When the reaction [C2H5O]* + HfCl4 → Cl* + [C2H5O]HfCl3 at a full inhibitor layer of ethanol (bound by EtOH → C2H5O* + ½ H2; 6.7 per nm²) on bare TiN(100) (1.78 nm² cell) is calculated with optB88-vdW//r2SCAN+rVV10 (remark: not checked against measurements; in the adsorbed product the ligand only bridges to the surface), the reaction energy from the separated reactants to the adsorbed products is 0.68 eV.
We ran RPBE//rev-vdW-DF2 on the elementary step cyclo[CH2CH2CH2CHCH]* → cyclo[CH2CH2CHCHCH]* + H* on the Ru(10-15) surface (remark: not checked against measurements) and found that its reaction energy with each species adsorbed separately is -0.35 eV.
When the reaction Ru(EtCp)* + H2 → RuH* + EtCpH on amorphous Al2O3 slab with a surface OH density of 7.2 nm⁻² after a single ligand exchange between Ru(EtCp)2 and O-H* giving O-Ru(EtCp)* and HEtCp (surface cell area 1.11 nm²) is calculated with r2SCAN+rVV10 (remark: not checked against measurements; one patch of a glass that a learned potential made; the reference surface relaxed to a lower form; the slab has a lower form), the reaction energy from the separated reactants to the adsorbed products is 0.26 eV, the reaction energy to the fully separated products, referenced to the separated reactants is 3.97 eV, the net reaction energy with reactants and products at infinite separation and the surface annealed is 3.34 eV and the ΔE_des (gaseous product) is 3.71 eV.
We ran RPBE//rev-vdW-DF2 on the dissociation of adsorbed SiHF2 into adsorbed SiF2 and adsorbed H on the Ru/Si-terminated (110) surface of CsCl-type RuSi (remark: not checked against measurements) and found that its reaction energy with each species adsorbed separately is 0.20 eV.
We ran rev-vdW-DF2 on the reaction Ti(Cp)* → Ti(cyclo[CCHCHCHCH])* + H* on Si-terminated C54-TiSi2(111) (remark: this method puts whole depositions too far uphill) and found that its reaction energy with each species adsorbed separately is 0.59 eV.
We ran r2SCAN+rVV10 on the reaction OH* + aniline → NHPh* + H2O on a-MoO3 surface (4.1 OH nm⁻²) representing the native oxide of molybdenum (surface cell area 1.46 nm²) (remark: not checked against measurements; one patch of a glass that a learned potential made) and found that its reaction energy to the fully separated products, referenced to the separated reactants is -0.11 eV.
When the reaction H2* → 2 H* on Al-terminated θ-CuAl2(001) precovered with 8.2 CH3 per nm² (1.46 nm² cell) is calculated with rev-vdW-DF2 (remark: not checked against measurements), the reaction energy with each species adsorbed separately is -0.29 eV.
When the elementary step *Al(N(CH3)2)(CH3) → *Al(N(CH3)2) + *CH3 on Al3Ti(110) (Al termination) is calculated with optB88-vdW//rev-vdW-DF2 (remark: this method puts whole depositions too far uphill), the reaction energy with each species adsorbed separately is 0.97 eV.
We ran rev-vdW-DF2 on CCHCO(a) → CHC(a) + CO(a) on the cobalt (0001) surface (remark: not checked against measurements) and found that its reaction energy with each species adsorbed separately is -0.76 eV.
We ran RPBE//rev-vdW-DF2 on the step in which adsorbed Rh(CH2CHCH2)2 and adsorbed H react to give adsorbed Rh(CH2CHCH2) and adsorbed CH3CHCH2 on Rh(211) (remark: this method puts whole depositions too far uphill) and found that its reaction energy with each species adsorbed separately is -0.38 eV.
When the reaction H* + H* → H2(g) (recombinative desorption) at neighbouring atoms of two dimers in one row (Si-H and Si-H) on H-covered Si(001)-2×1, strained by +1.5% in its plane (2.44 nm² supercell) is calculated with r2SCAN+rVV10 (remark: not checked against measurements), the ΔE_rxn (separated products) is 2.29 eV, the surface reaction energy excluding product desorption is 2.24 eV and the desorption energy of the volatile product is 0.05 eV.
When the reaction AlCpCl* → AlCl* + (Cp)* on Al-terminated γ-TiAl(110) is calculated with optB88-vdW//rev-vdW-DF2 (remark: this method puts whole depositions too far uphill), the reaction energy with each species adsorbed separately is 0.24 eV.
When NO* dissociation to N* and O* on the Ir(111) surface is calculated with optB88-vdW//rev-vdW-DF2 (remark: not checked against measurements), the reaction energy with each species adsorbed separately is -1.04 eV.
When the reaction O-H* + HfCp2Me2 → O-Hf(C5H5)Me2* + CpH (HfCp2Me2 = bis(cyclopentadienyl)dimethylhafnium) at a full inhibitor layer of aniline (bound by aniline + OH* → C6H6N* + H2O; 4.2 per nm²), less one molecule per cell, on amorphous HfO2 with 6.7 OH per nm² (1.19 nm² cell) is calculated with r2SCAN+rVV10 (remark: not checked against measurements; a surface atom is drawn up, over an unknown barrier; one patch of a glass that a learned potential made), the reaction energy from the separated reactants to the adsorbed products is 0.99 eV and the reaction energy to the fully separated products, referenced to the separated reactants is 1.02 eV.
We ran rev-vdW-DF2//r2SCAN+rVV10 on the etch step *MoOCl2 + *Cl → MoOCl3(g) (the Mo is an adatom, and takes Cl from the terrace) on Mo(110) with a terrace Cl density of 0.9 per nm² (1.12 nm² supercell) (remark: not checked against measurements; a structure isn't fully relaxed) and found that its E(adsorbed product, lowest form found) − E(reactant state) is 0.55 eV.
When decomposition of adsorbed AlH(CH3)F to adsorbed AlHF and adsorbed CH3 on Al/Rh-terminated RhAl(110) is calculated with r2SCAN+rVV10//rev-vdW-DF2 (remark: this method puts whole depositions too far uphill; a bond is so stretched that an adsorbate may be little more than its pieces), the reaction energy with each species adsorbed separately is 0.26 eV.